DFT results

Task: estimate the HSE06 result for a missing indium atom complexed with tin incorporated on the indium sublattice (v_In–Sn_In) in InGaZnO₄ [P2/m, No. 10] (an ordered alloy) (remark: shallow levels aren't counted).
Answer: minimum stable defect charge q -2 e

Task: estimate the HSE06 result for a (2 0 -1)-oriented surface of monoclinic GeP [C2/m, No. 12] (P termination above 2 P, from the bulk band edges).
Answer: EA 4.00 eV

Task: estimate the r2SCAN result for a neutral missing titanium atom (v_Ti) in Ti₈Mo₂Ir [C2/m, No. 12] (site 4i at 0.36 0 0.77, Ti-rich).
Answer: formation energy 1.60 eV

Q: What does r2SCAN give for the (10-1) surface of Mg6Se5S [C2/m] (ending in Mg6Se5S over Mg6Se5S, from the bulk band edges)?
A: The E_vac − E_VBM is 5.30 eV.

Q: What does HSE06 give for scandium incorporated on the magnesium sublattice complexed with lithium incorporated on the magnesium sublattice (Sc_Mg–Li_Mg) in periclase (MgO)?
A: The magnetic moment (q = +1) is 1 Bohr magnetons and the magnetic moment (q = 0) is 0 Bohr magnetons.

Task: estimate the HSE06 result for interstitial hydrogen (Hᵢ) in Cd₂B₂O₅ [P-1, No. 2].
Answer: transition level (+1/−1) above Ev 3.84 eV and transition level (+1/−1) below Ec 0.51 eV

Q: What does DD-RSH-CAM give for S vacancy in 15R-ZnS [R3m] (site 3a at 0 0 0.58)?
A: The transition level (+2/0) above Ev is 1.97 eV, the transition level (+2/0) below Ec is 2.17 eV, the acceptor ionization energy (0/−1) is 3.65 eV, the acceptor level (0/−1) below Ec is 0.49 eV, the double acceptor level (−1/−2) above Ev is 3.86 eV and the double acceptor level (−1/−2) below Ec is 0.28 eV.

Q: What does HSE06 give for Sn on Bi's site in Sr2BiScO6 [P21/c]?
A: The double donor level (+2/+1) above Ev is 0.07 eV, the double donor level (+2/+1) below Ec is 3.64 eV, the transition level (+1/−1) above Ev is 0.83 eV and the transition level (+1/−1) below Ec is 2.87 eV.

Task: estimate the r2SCAN with HSE06 band edges result for Al on C's site in Mg2C [Fm-3m].
Answer: double donor level (+2/+1) above Ev 0.48 eV, double donor level (+2/+1) below Ec 0.92 eV, donor level (+1/0) above Ev 0.83 eV, donor ionization energy (+1/0) 0.57 eV, acceptor ionization energy (0/−1) 1.16 eV and acceptor level (0/−1) below Ec 0.24 eV

Task: estimate the r2SCAN result for a random solid solution of Zr₀.₂₅₇Po₀.₇₄₃O₂ [Fm-3m, No. 225] (remark: The cell didn't keep the structure that is given, since its atoms moved up to 0.9 Å from their sites, so its values are those of a distorted form).
Answer: E_mix -16.9 meV per atom, regular-solution interaction parameter -0.265 eV per shared site, density ρ 8.54 g/cm^3 and departure of the cell volume from Vegard's law (positive if larger) 6.5 %

Task: estimate the r2SCAN result for a (0 1 1)-oriented surface of La₄Au₃Ge [Pmm2, No. 25] (half a plane of Au termination above Au, La, La and Au).
Answer: work function Φ 3.35 eV

Task: estimate the r2SCAN result for a (1 0 0)-oriented surface of YFe₄Al₈ [I4/mmm, No. 139] (YAl₄ termination above Al).
Answer: work function Φ 4.20 eV

Task: estimate the r2SCAN result for a (0001)-oriented surface of V₃C₂ [R-3c, No. 167] (C termination above 3 V).
Answer: C surface-atom displacement along the outward normal, referenced to the slab center -0.16 Å

Q: What does r2SCAN+rVV10 give for a (2 0 -1)-oriented surface of Sc₃Te₄ [C2/m, No. 12] (Te termination above Sc)?
A: The Te surface-atom displacement along the outward normal, referenced to the slab center is 0.05 Å.

Q: What does HSE06 give for a boron substitutional complexed with an arsenic substitutional (B_C–As_C) in C [Fd-3m, No. 227]?
A: The Eb for p-type limit, EF = Ev (energy cost of separating the pair) is 0.97 eV, the Eb for EF = Ev + Eg/2 (energy cost of separating the pair) is 0.97 eV, the Eb for n-type limit, EF = Ec (energy cost of separating the pair) is 0.76 eV and the Eb for neutral pair from neutral constituents (energy cost of separating the pair) is 6.06 eV.

Q: What does r2SCAN with HSE06 band edges give for a native bismuth interstitial (Biᵢ) in Bi₁₂GeO₂₀ [I23, No. 197] (remark: further charges may be stable)?
A: The no-phonon line energy for hole trapping by the defect in charge state +2 is 2.82 eV, the lattice reorganization energy λ (h⁺ capture, initial q = +2) is 0.53 eV, the mean energy of the phonons coupled to hole capture by a centre of charge +2 is 51 meV, the lower bound on the HR factor for hole capture at charge +2 is 10.3, the classical barrier for nonradiative hole capture in charge state +2 is 2.50 eV and the peak emission energy Eem for hole capture at charge +2 (if radiative) is 2.30 eV.